At the HSE level, O substituting for P (next to 4 Cu and 3 Zr) in Zr2Cu2P3 in P-1 (1 in 12) shows a density of states within about 0.4 eV of the Fermi level of 0.271 states/eV per atom. According to BEEF-vdW, Cu4 Mg1 Sc2 Y1 in R-3m has a density of states within about 0.4 eV of the Fermi level of 0.711 states/eV per atom. At the GGA-PBEsol level, Fe_Mo⁰ (8-fold site) in Fe1 Mo3 V4 in P4/mmm (32 atoms per supercell) shows a density of states within about 0.4 eV of the Fermi level of 0.796 states/eV per atom, a spin polarisation near the Fermi level of 13.80 % and a largest spin moment on one atom of 1.168 μB. At the r²SCAN level, Be_Si in α-iron disilicide (1 of 16 replaced) shows a density of states within about 0.4 eV of the Fermi level of 0.228 states/eV per atom.